According to DFT (PBEsol), the Cl adatom on the (110) surface of RuAl (ruthenium aluminide) (space group Pm3̄m, no. 221) (unreconstructed, with the step along [1-11], on the vicinal (5 4 -1) surface with terraces 10.9 Å wide, one Cl per 10.3 Å of step, with Cl at the step, bonded to 1 Al of the step's edge, 1 Ru of the step's edge and 1 Ru of the terrace) (remark: not checked against measurements; on a coarse k-mesh; may be a saddle) has an E − E(most stable step site) of 0.14 eV.
According to DFT (PBEsol), the N adatom on the (111) surface of Co (cobalt) (space group Fm3̄m, no. 225) (unreconstructed, with the B step (close-packed, with a triangular microfacet), on the vicinal (332) surface with terraces 11.3 Å wide, one N per 7.3 Å of step, with N at the step, in an fcc hollow, bonded to 2 Co of the step's edge and 1 Co of the terrace) (remark: not checked against measurements; on a coarse k-mesh; may be a saddle) has an E − E(most stable step site) of 0.20 eV.
According to DFT (PBEsol), the O adatom on the (110) surface of NiAl (nickel monoaluminide) (space group Pm3̄m, no. 221) (unreconstructed, with the step along [1-11], on the vicinal (5 4 -1) surface with terraces 10.5 Å wide, one O per 9.9 Å of step, with O at the step, bonded to 1 Al of the terrace, 1 Ni of the step's edge and 1 Ni of the terrace) (remark: not checked against measurements; on a coarse k-mesh; may be a saddle) has an E − E(most stable step site) of 0.85 eV.